Simulation summary

Q: What does PBE+SOC give for GeSi2C2Sn (Imm2) (+1.5% biaxial strain in the (010) plane)?
A: The density of states within about 0.2 eV of the Fermi level is 0.260 states/eV per atom.

Task: estimate the PET-MAD-S 1.6 (machine-learned potential) result for Ga$_{3}$YN$_{4}$ (Cmmm, orthorhombic).
Answer: formation energy -0.56 eV per atom

Q: What does PBE give for Y$_{2}$Mg$_{3}$Sb$_{4}$ (P$\bar{4}$3m, cubic)?
A: The volume is 35.7 Å³ per atom.

Task: estimate the LDA result for CaBaF$_{4}$ (P4/mmm, tetragonal) (+1% biaxial strain parallel to (001)) (remark: doubtful).
Answer: hole mass (harmonic mean over directions) 2.342 m_e